Compound	Space group	System	Functional	Remark	Result	experiment
In2 N1 P1	R3m, no. 160	-1% biaxial strain in the (0001) plane	DFT-PBE	-	cell length a 3.842 Å; c 38.78 Å; density 5.520 g/cm³; mean nearest-neighbour distance 2.310 Å; d_min(N–first shell) 2.183 Å; longest N–X distance (X = first-shell neighbor) 2.302 Å	-
C2 Nb1 V1	P4/mmm, no. 123	-	DFT-r2SCAN	-	DOS within ~0.2 eV of EF 0.505 states/eV per atom; mean Fermi velocity ⟨vF⟩ 5.197 10⁵ m/s	-
ordered GaSe0.5S0.5	-	freestanding sheet	DFT-PBEsol	-	heat of formation -0.6 eV atom⁻¹	-
Mg1 O2 Sn1	P4mm, no. 99	-	rev-vdW-DF2	-	density 4.046 g/cm³; mean nearest-neighbour distance 2.056 Å; cell length a 3.868 Å; c 4.800 Å; average Mg-site bond length (4 nearest neighbors) 2.000 Å	-
ordered Cd0.5Zn0.5Se	R3m, no. 160	+2% biaxial strain in the (0001) plane	vdW-DF-cx	without LO-TO splitting	highest Γ-point phonon frequency 221 cm⁻¹	-
WMoS3Se	-	sheet	r2SCAN+rVV10	doubtful	ionization energy 6.1 eV	-
Bi1 S4 V1	P-6m2, no. 187	-	PBE+D3(BJ)	-	cell length a 3.406 Å; c 12.01 Å; density 5.343 g/cm³; mean nearest-neighbour distance 2.569 Å; d_min(S–first shell) 2.421 Å; longest S–X distance (X = first-shell neighbor) 2.717 Å	-
TaWTe8	P422	-	DFT (LDA)	-	DOS within ~0.2 eV of EF 0.387 states/eV per atom	-
Co1 Pd1	P6_3/mmc, no. 194	-	DFT-r2SCAN	-	DOS within ~0.2 eV of EF 0.993 states/eV per atom; mean Fermi velocity ⟨vF⟩ 3.543 10⁵ m/s; spin polarization around the Fermi energy -74.79 %; highest spin moment of any atom 2.108 Bohr magnetons	Co1 Pd1 (phase not stated): ordered moment = 1.97 μB (for Co, neutron diffraction)
zinc-blende indium monophosphide	-	+0.8% uniaxial strain along [001]	GW (G0W0@PBE)	-	calculated Eg^dir 1.135 eV	unstrained InP (sphalerite, F-43m): band gap = 1.35 eV (at Γ)
Hf1 Pt1 S4	C2/m, no. 12	-	PBE+D3(BJ)	-	volume per atom 20 Å³/atom	-
cubic perovskite potassium trifluoromagnesate	Pm-3m, no. 221	-	DFT-PBE	-	calculated band gap 7.0 eV	-